Calculations on the gas-phase dissociative electron attachment e⁻ + SnF4(OMe2) → SnF4⁻ + Me2O with r2SCAN-D4//ωB97X-D3(BJ) (remark: not checked against measurements) yield a thermodynamic threshold (T = 0 K) of -1.61 eV.
Calculations on the dissociative (e,2e) reaction of gas-phase CF3CHF leading to neutral C2HF3 and the F⁺ ion (parent molecule: 1,2,2,2-tetrafluoroethyl radical) with B2GP-PLYP-D3(BJ)//ωB97X-D3(BJ) (remark: not checked against measurements) yield a thermodynamic threshold (T = 0 K) of 20.23 eV.
Calculations on the gas-phase dissociative electron attachment e⁻ + ZnEt(nPr) → ZnEt + nPr⁻ with CCSD(T)//ωB97X-D3(BJ) (remark: not checked against measurements) yield a thermodynamic threshold (T = 0 K) of 3.01 eV.
With B2GP-PLYP-D3(BJ)//ωB97X-D3(BJ), we obtain for the gas-phase ion-pair formation e⁻ + GeH2MeCl → GeH2Cl⁻ + CH3⁺ + e⁻ (remark: not checked against measurements) a thermodynamic threshold (T = 0 K) of 10.88 eV.
Calculations on the gas-phase ion-pair formation e⁻ + Mg(SiH3)Cl → MgCl⁺ + SiH3⁻ + e⁻ with B2GP-PLYP-D3(BJ)//ωB97X-D3(BJ) (remark: not checked against measurements) yield a thermodynamic threshold (T = 0 K) of 8.98 eV.
Calculations on the dissociative (e,2e) reaction of gas-phase FeS2 leading to neutral FeS and the S⁺ ion with ωB97M-V//ωB97X-D3(BJ) (remark: not checked against measurements; a ground state's spin is unsure; spin-contaminated) yield a thermodynamic threshold (T = 0 K) of 13.32 eV.
With CCSD(T)//ωB97X-D3(BJ), we obtain for dissociative ionization of gas-phase CF3Cl by electron impact to give CF3⁺ + Cl + 2e⁻ a thermodynamic threshold (T = 0 K) of 12.71 eV.
Calculations on the gas-phase dissociative ionization e⁻ + BMe(NEt2) → B(NEt2) + CH3⁺ + 2 e⁻ with CCSD(T)//ωB97X-D3(BJ) (remark: not checked against measurements) yield a thermodynamic threshold (T = 0 K) of 12.62 eV.